Calculated properties

We ran r2SCAN+rVV10 on CaHf$_2$N$_3$ (C2/m) and found that its average volume per atom is 12.2 A^3/atom.